Compound, Space group, System, Method, EA [eV]
ZrO2, -, "(001) film, about 8 Å thick, with Sn for the outermost Zr", PBEsol, 4.56
Sn2ZrPtS8, -, 2D sheet, PBE, 5.34
thortveitite-type Cd2As2O7, -, "(110) surface, 16.7 Å thick", PBE0@PBE, 4.79
BaSrTiO4, "I4mm, tetragonal", "(100) surface, 3.9 Å thick", PBE, 1.12
BiSi2TaO8, "I-4m2, tetragonal", "(100) surface, 10.3 Å thick", LDA, 4.68
Sn2GeSeTe2, "P3m1, trigonal", "(11-20) surface, 8.7 Å thick", WC, 3.91
FeAs2, "Pnnm, orthorhombic", "(100) surface, 7.9 Å thick", PBE0, 4.63
HgSe, -, "thin (110)-oriented layer, slab thickness of about 9 Å", HSE06, 4.47